First-principles data

We ran r2SCAN+rVV10 on the band of the Si-O stretch of O bonded to Ru and Si (one mode per cell) at the reacting site after the step O-Ru(C5H5)* + H2O + H2O → O-Ru(OH)* + CpH + H2O (earlier: RuCp2 binds at O-H and loses Cp as CpH) on (101)-oriented alpha-cristobalite SiO2 with 4.9 Q3 Si-OH surface sites per nm² (1.6 nm² cell) (remark: not checked against measurements; the product may have lower forms) and found that its IR band intensity per simulation cell (electric field along the surface normal) is 240 km/mol. When interstitial Mg at the threading screw (c-type) dislocation in AlN (P63mc) (Burgers vector [0001], line along [0001], lowest core structure found, one defect per 10.0 Å of line) is calculated with DFT (r2SCAN), the d_min(Mg–X) in bulk, X = any neighboring atom, charge state +2 is 2.01 Å and the Löwdin charge of Mg in the bulk, charge state +2 is 1.74 e. When an O atom (bonded to 2 Ga and 1 Zn at 1.81 to 2.08 Å) in amorphous ternary oxide containing gallium and zinc in a mole ratio of 1 to 1 (defect-free, quenched sample 5) is calculated with HSE06 on r2SCAN geometries (remark: such values missed their lab check; a learned potential made the glass), the C_Q(¹⁷O) is 5.64 MHz. When migration of the Sn_{Ca}–V_{Ca} pair in CaF2 (calcium difluoride) (Fm-3m, #225) (path: the lowest for long-range travel, charge 0) is calculated with DFT-PBEsol (remark: a rival form or path lies close; not checked against measurements), the ΔVm (> 0 if the migration barrier rises under compression) is 17.0 Å^3, the biaxial strain sensitivity of the activation energy for migration, (001) plane, tension positive, signed minimum over orientations is -185 meV/%, the highest slope of migration energy vs. tensile biaxial strain in the (001) plane among hop orientations is -51 meV/%, the smallest signed change in migration barrier per unit tensile strain over all orientations, uniaxial stress along [110] is -90 meV/% and the maximum strain derivative of the migration barrier over orientations, uniaxial stress along [110] (tensile strain positive) is 64 meV/%. When GaN(0001) with OH on three of every four top Ga atoms and H2O on the fourth, with adsorbed NO (coverage 0.95 per nm², intact) is calculated with r2SCAN+rVV10 (remark: the slab has an unscreened polarization field; the surface is metastable, as it has a lower form), the total Bader charge summed over the adsorbate atoms, net of nuclear charge is -0.02 e, the shift in the local vacuum level above the surface upon adsorption is 0.00 eV and the magnitude of the net Hirshfeld spin moment on the adsorbate is 0.96 μ_B. We ran r2SCAN on HSE06 geometries on a C-on-Si antisite defect neighboring a C-on-Si antisite defect in zinc-blende carborundum (3C polytype, charge +1, spin 1/2, about Cs symmetry, nucleus: C with 4 Si at 1.88 to 1.89 Å, 2.93 Å from the atom with the most spin, mean of 2 alike) (remark: in a test radical the isotropic part was over 25% off the all-electron value) and found that its A_iso(¹³C) is 16.4 MHz and its dipolar ¹³C hyperfine coupling constant T (A∥ = a_iso + 2T) is 4.21 MHz. We ran r2SCAN-D4//ωB97X-D3(BJ) on the gas-phase reaction Ta(NH2)3I2 + NH3 → Ta(NH2)4I + HI (remark: the same calculation in ωB97M-V missed its lab check on transition metals' reaction enthalpies) and found that its ΔH_rxn at 298 K is 50.0 kJ mol⁻¹. We ran PW6B95-D3(BJ)//ωB97X-D3(BJ) on the gas-phase ligand exchange Rh(EtCp)(cod) + AlH3 → RhH(cod) + AlH2(EtCp) (cod: 1,5-cyclooctadiene) (remark: not checked against measurements) and found that its ΔH_rxn at 298 K is 112.8 kJ mol⁻¹. When Pt(CH3)Cp adsorbed on Pt(111) is calculated with RPBE//rev-vdW-DF2 (remark: the same calculation in rev-vdW-DF2 missed its lab check; an adsorbate's ring lies on the surface, and has nearly left its metal), the E_f [reference phases: Pt(s), CH4(g), H2(g)] is 7.42 eV. We ran hybrid DFT (HSE06) on Pd at an interstitial site in ordered AlSb0.125As0.875 (F-43m, #216) (an ordered alloy, with the pure elements as reservoirs) (remark: a lower state may be missing; a hybrid suits this metal reservoir poorly; not checked against measurements) and found that its formation energy with the Fermi level at midgap is 0.35 eV, its q minimizing the formation energy E_f(q) at EF = Eg/2 above the VBM is 0.00 e, its defect formation energy of the +1 charge state for EF at the valence band edge is 0.20 eV and its defect formation energy of the 0 charge state for EF at the valence band edge is 0.35 eV. When Ag on Hf's site in 1T-HfS2 (P-3m1) is calculated with r2SCAN+rVV10, the distance between Ag and its nearest neighbor S in the -3 charge state is 2.66 Å and the off-center distance of the Ag dopant, charge state -3 is 0.03 Å. When Al on In's site next to Mo on In's site in bixbyite In2O3 (Ia-3) (charge +2, spin 1/2, on the In site with 6 O at a mean 2.18 Å and the In site with 6 O at a mean 2.19 Å, about C1 symmetry, nucleus: In with 6 O at 2.11 to 2.28 Å, 3.38 Å from the atom with the most spin) is calculated with r2SCAN on HSE06 geometries (remark: the isotropic part lacks core polarization), the A_iso(¹¹⁵In) is 298 MHz and the anisotropic ¹¹⁵In hyperfine interaction constant b (A∥ = a + 2b) is 5.36 MHz. We ran DFT (r2SCAN) on (111) cleavage of Ir3Ta (Pm-3m, #221) (L12 structure, cut between atomic planes 2.25 Å apart, with Ir and Ta outermost on both sides) and found that its areal density of broken bonds is 45.6 per nm² and its elastic stiffness C′_33 (x′_3 along the plane normal) is 720 GPa. When an As vacancy with added 2 H near the interface of Al2O3 on As-terminated In0.5Ga0.5As(001) (1.1 Å into the In0.5Ga0.5As from interface 1, the upper As-terminated (001) face of In0.5Ga0.5As against Al2O3) is calculated with hybrid DFT (HSE06) (remark: one site in one model; not checked against measurements), the reaction energy ΔE of passivation by atom exchange with H2 molecules, for a Fermi level in the middle of the In0.5Ga0.5As band gap (ΔE < 0 if exothermic) is -0.38 eV. When the reaction Zr(NH2)3* + F* + NH3(g) → Zr(NH2)4* + HF(g) at a top Zr atom (originally bonded to 6 F; already out on the surface, 6.4 Å from its lattice site) on F-terminated m-ZrO2(-111) (18.0 F nm⁻²) (in a rebuilt form of the surface, 1.33 nm² cell) is calculated with r2SCAN+rVV10 (remark: not checked against measurements; a state may be metastable; includes a rearrangement of the surface; the surface has many rebuilt forms, and lower ones may exist; the surface is metastable, as it has a lower form), the ligand uptake energy (negative = exothermic) is 1.01 eV. When the reaction SiH3N(CH3)2* → N(CH3)2* + SiH3* on Si-terminated tetragonal WSi2(112) precovered with 14.5 F per nm² (1.24 nm² cell) is calculated with RPBE//rev-vdW-DF2 (remark: the layer has a lower arrangement that the search missed; the barrier may be too high, as the path starts above the reactants' lowest state; the surface itself rearranges; the layer rearranges into a higher form than its reference, and a lower one may exist; may include a further rebuilding of the surface), the apparent activation energy relative to the gas-phase reactant is 3.94 eV and the change in transition-state energy from the clean surface, with both energies relative to the gas is 3.54 eV. We ran r2SCAN ΔSCF on an In atom (neighbours O at 2.06, 2.12, 2.14, 2.21 and 2.29 Å; nearest metal In at 3.12 Å; 2.2 Å from the defect) at an O vacancy (charge +2; the missing O was bonded to 2 In and 1 Ga; nearest metals In at 2.2 Å, In at 2.3 Å, Ga at 2.8 Å, Ga at 3.3 Å and Ga at 3.5 Å) in amorphous ternary oxide containing indium and gallium in a mole ratio of 1 to 2 (remark: not checked against measurements; a learned potential made the glass; includes a lasting rearrangement of the glass; without the cell's charged background, about 0.2 eV higher per unit of positive charge) and found that its In 3d XPS binding energy shift vs. the mean over In atoms in the defect-free film is 0.61 eV. We ran harmonic transition-state theory on optB88-vdW//rev-vdW-DF2 on Ir(CH2CHCH2)3* + O* → Ir(CH2CHCH2)2* + CH2CH(CH2)O* on Ir(211) predosed to 7.7 O per nm² (1.82 nm² cell) (remark: the same calculation in rev-vdW-DF2 missed its lab check on clean surfaces' barriers; the barrier may be too low, as DFT didn't follow the whole path; DFT didn't follow the whole path; may be too fast, as any rise to the separated fragments isn't counted) and found that its log₁₀(k1/s⁻¹), forward step, per site with θ = 1 for each adsorbed reactant, T = 200 °C is -17.4, its log₁₀(k1/s⁻¹), forward step, per site with θ = 1 for each adsorbed reactant, T = 300 °C is -12.0 and its log₁₀(k1/s⁻¹), forward step, per site with θ = 1 for each adsorbed reactant, T = 400 °C is -8.2. When Zn-site In neighboring a Zn monovacancy in ZnO (zinc monoxide) (net spin 1 μB at charge 0 and 0 μB at charge -1) is calculated with HISS (remark: such barriers missed their lab check, and real ones can be far lower), the classical barrier for electron capture at charge state 0 (configuration-coordinate diagram) is 0.22 eV, the Eb (Marcus), electron capture, q = 0 is 0.32 eV and the hole capture barrier from Marcus theory (initial charge state -1) is 0.03 eV. When near-interfacial V_O defect containing 2 added H atoms, a-HfO2 on a-SiO2 (1.5 Å into the amorphous SiO2 from interface 1) is calculated with hybrid DFT (HSE06) (remark: one site in one model; the passivant doesn't stay bonded at the defect; includes a wider rearrangement of the stack; an unsure charge correction; its depth differs with its charge; not checked against measurements), the E_bind(2 H) referenced to free atoms, positive for binding, at EF = EV of a-HfO2 is 10.13 eV. When the product complex of the gas-phase protolysis W((CH3)3CN)2(N(CH3)2)2 + CH3OH → W((CH3)3CN)2(N(CH3)2)(CH3O) + HN(CH3)2 (singlet) is calculated with PW6B95-D3(BJ)//ωB97X-D3(BJ) (remark: not checked against measurements), the enthalpy change from the free reactants at 298 K is -71.4 kJ mol⁻¹. When the recoil ejection of Hf from the surface of S-substituted reconstructed clean monoclinic HfO2(001), with 0.9 S per nm² on O sites (kick along the outward normal to the Hf atom, which has 5 Hf-O and 1 Hf-S bonds to the surface and lies 0.88 Å below the highest atom, 1.06 nm² cell at 0 K, one trajectory after a recoil of 15.38 eV, the departing fragment being the kicked atoms with any ligands that hung on them, less any that have broken away) is calculated with r2SCAN molecular dynamics (remark: may be off, as the trajectory didn't conserve energy well), the elevation gain of the departing fragment at 14.25 fs is 0.57 Å, the elevation gain of the departing fragment at 26.31 fs is 1.02 Å, the elevation gain of the departing fragment at 42.06 fs is 1.55 Å, the elevation gain of the departing fragment at 59.28 fs is 2.09 Å, the elevation gain of the departing fragment at 74.28 fs is 2.50 Å and the elevation gain of the departing fragment at 100.18 fs is 3.05 Å. When CuBe (Pm-3m, #221) (in shear on (110) along [1-11], other stresses relaxed) is calculated with DFT (r2SCAN) (remark: this method missed its lab check; the structure may change to another form before the highest stress), the theoretical strength in shear τth (first local maximum of the Cauchy stress) is 5.49 GPa and the ratio of ideal shear strength to shear modulus is 0.104. When the reaction Al(hfac)(CH3)* → Al(hfac)* + CH3* on Rh(100) (hfac: hexafluoroacetylacetonate) is calculated with RPBE//rev-vdW-DF2, the forward activation barrier from the adsorbed reactant is 0.90 eV. We ran PBEsol on rescaled r2SCAN geometries (VASP) on Na substituting for Cd at the I2 intrinsic stacking fault on (0001) in CdSe (cadmium(II) selenide) (P63mc, #186) (charge -1, relative to its site in the bulk on the polar fault's lower-energy side) (remark: not checked against measurements; uncertain by about 0.01 eV from the potential step across the fault) and found that its site energy at 0.4 Å from the fault center toward the cation face (cubic stacking) is 0.036 eV, its site energy E_site in cubic (ABC) stacking at a distance of 3.1 Å from the central plane of the fault in the anion-face direction is 0.054 eV and its E_seg (hexagonal stacking, 4.0 Å from the fault midplane toward the cation face) is 0.007 eV. We ran harmonic transition-state theory on RPBE//rev-vdW-DF2 on the elementary step SiHCl3* → SiCl3* + H* on NbSi2(10-12) (Si termination) with N(CH3)2 pre-adsorbed at 3.9 per nm² (1.53 nm² cell) (remark: the surface itself rearranges; the barrier may be too low, as DFT didn't follow the whole path; may be too fast, as any rise to the separated fragments isn't counted) and found that its log₁₀ of the reaction probability per gas-surface collision at 300 °C, without blocking by the layer is -17.6. When rock salt ZnS with Ca on 41.7% of the cation sites (stress-free, one quasi-random Zn28Ca20S48 cell) is calculated with HSE06 on r2SCAN+rVV10 geometries (remark: the same calculation in r2SCAN+rVV10 missed its lab check), the relative energy with respect to the wurtzite phase is 105.9 meV per formula unit. We ran hybrid DFT (HSE06) on Zn on Cd's site in zinc-blende CdTe (F-43m) (in its lowest form at each charge) (remark: not checked against measurements) and found that its isotropic elastic dipole in charge state 0 (positive for lattice expansion) is -3.4 eV. When Tc on Si's site in zinc-blende SiGe (F-43m) (an ordered alloy, charge 0, spin 1/2, about D2d symmetry, nucleus: Si with 4 Ge at 2.40 to 2.41 Å, 3.93 Å from the atom with the most spin, mean of 4 alike) is calculated with DD-PBE0 on HSE06 geometries, the local spin population from Voronoi analysis is 0.021 electrons. We ran rev-vdW-DF2 on the reaction CH2N* → HCN* + H* on Al-terminated θ-CuAl2(001) precovered with 8.2 N per nm² (1.46 nm² cell) (remark: the layer has a lower arrangement that the search missed; the surface itself rearranges; the layer rearranges into a higher form than its reference, and a lower one may exist; the search may have missed a lower arrangement of the layer; may include a further rebuilding of the surface) and found that its r(C···H) of the scissile bond in the transition structure is 1.58 Å, its imaginary frequency of the transition state (magnitude, rigid slab) is 903 cm-1, its total net Bader charge of the adsorbed species in the TS geometry is -2.28 e and its ZPE difference between transition state and initial state is -0.16 eV. We ran transition-state theory on r2SCAN+rVV10 on one N2 molecule in amorphous SiO_x network with stoichiometry x = 1.75 (represented by Si40O70) (at one cell's bottleneck, in a ring of 7 Si and 6 O atoms, centred 2.13 Å from the nearest atom of the undisturbed glass, closest contact N to O 2.56 Å) (remark: not checked against measurements; the glass is a bond-switching model; uncertain by an order of magnitude or more; a real film may be far more permeable) and found that its log10 of that cell's dilute-gas permeability in mol/(m s Pa) at 25 °C is -36.2, its log10 of that cell's dilute-gas permeability in mol/(m s Pa) at 200 °C is -28.5, its log10 of that cell's dilute-gas permeability in mol/(m s Pa) at 400 °C is -24.5 and its log10 of that cell's dilute-gas permeability in mol/(m s Pa) at 900 °C is -20.4. We ran harmonic transition-state theory on r2SCAN+rVV10//rev-vdW-DF2 on the reaction SiH3N(CH3)2* → SiH2N(CH3)2* + H* on Si-terminated tetragonal MoSi2(112) precovered with 19.4 Mo per nm² (1.24 nm² cell) (remark: the same calculation in rev-vdW-DF2 missed its lab check on clean surfaces' barriers; the surface itself rearranges; the layer rearranges into a lower form than its reference; the barrier may be far too high, as the top wasn't joined to the reactant; no saddle, as the path falls straight to the products; may be too fast, as any rise to the separated fragments isn't counted; further bonds break past the saddle) and found that its reactive sticking coefficient at 300 °C (log10) is 0.0.